Simulation summary

MgTi2O4 [Cmcm], +1.5% biaxial strain in the (001) plane / GFN1-xTB (tight binding) / cell volume per atom 9.0 Å^3/atom
LiCa2AgCl6 [No. 146] / rSCAN / me* 0.52 m_0
NiPt [No. 10], +1% uniaxial strain parallel to [001] / MEAM (force field) / strain energy 0.820 meV atom⁻¹ / tension-positive uniaxial stress 2.010 GPa
Y7Ni2TeSe [No. 44], -1% uniaxial strain parallel to [001] / r²SCAN (remark: doubtful: the average over energy may be far from the value at the Fermi level itself, and can even change the other way) / electronic density of states near the Fermi level (within about 0.4 eV) 0.837 states/eV per atom
NiZn2O4 [No. 74], (010) plane strained biaxially by -2.25% / SevenNet-0 (machine-learned potential) / cell volume per atom 10.4 Å^3/atom
Pb3In4O9 [No. 155], keeping the Ba3In4O9 lattice / EV93 / directionally averaged hole effective mass (harmonic mean) 1.845 m_0
MoAg [R-3m] / PBEsol+DMFT / largest long-lived d-shell local moment in the paramagnetic state 0.166 Bohr magnetons / largest unscreened (instantaneous) d-shell local moment 1.820 Bohr magnetons / m*/m_band 1.155
Pd3InSn2 [No. 187] / r²SCAN / cell volume per atom 20.5 Å^3/atom